{"compound": "ZnCdSe2", "space_group": "P-4m2, tetragonal", "method": "vdW-DF2", "alloy formation enthalpy from the F-43m parent compounds ZnSe and CdSe [meV per atom]": 11.34}